DFT results

[transition-state theory on HSE06-D3(BJ)//r²SCAN+rVV10] amorphous SiO2 with 4.1 OH per nm², reaction O-H* + HfCp(NMe2)3 → O-Hf(C5H5)(NMe2)2* + HNMe2 (HfCp(NMe2)3 = (cyclopentadienyl)tris(dimethylamido)hafnium) at a full inhibitor layer of 1,3-dimethylimidazol-2-ylidene (bound by IMe + H* → C5H9N2*; 0.7 per nm²), 1.45 nm² cell, gas at 10 Pa (remark: not checked against measurements; an unconfirmed saddle; one patch of a glass that a learned potential made; the separated products may be too high; the slab has a lower form; with estimated vibrations): log10 of the site-normalised net rate (s⁻¹) at 150 °C, parallel reactions not considered = 4.1, log10 of the site-normalised net rate (s⁻¹) at 250 °C, parallel reactions not considered = 4.1, log10 of the site-normalised net rate (s⁻¹) at 350 °C, parallel reactions not considered = 4.0
[HSE06 (partly with r²SCAN force constants) + T-matrix and Boltzmann transport] ZnInGaO4 (space group R3m), Na on Ga's site, ordered model, charge -2, no free-carrier scattering, 1e20 defects/cm³ (remark: the same calculation in r2SCAN missed its lab check on dopants that give free carriers; the defect's scattering is probably a little low; the real, disordered material conducts heat much less well): average phonon-defect scattering rate at 0.5 THz due to force-constant changes only = 0.023 ns⁻¹, average phonon-defect scattering rate at 1 THz due to force-constant changes only = 0.34 ns⁻¹, average phonon-defect scattering rate at 1.5 THz due to force-constant changes only = 1.7 ns⁻¹, average phonon-defect scattering rate at 2 THz due to force-constant changes only = 9.1 ns⁻¹, average phonon-defect scattering rate at 3 THz due to force-constant changes only = 61 ns⁻¹, average phonon-defect scattering rate at 4 THz due to force-constant changes only = 78 ns⁻¹
[harmonic transition-state theory on optB88-vdW//rev-vdW-DF2] reaction Ru(Me-amd)2(CO)2* + O* → Ru(CH3NC(CH3)NCH2)(Me-amd)(CO)2* + OH* on Ru(10-15), Me-amd: N,N'-dimethylacetamidinate (remark: the same calculation in rev-vdW-DF2 missed its lab check on barriers): log10 of the forward rate constant in s⁻¹ at 200 °C, per site at unit coverages = -6.0, log10 of the forward rate constant in s⁻¹ at 300 °C, per site at unit coverages = -2.6, log10 of the forward rate constant in s⁻¹ at 400 °C, per site at unit coverages = -0.2, log₁₀(k_−1/s⁻¹), reverse step, per site with θ = 1 for each reacting adsorbate, T = 300 °C = -3.1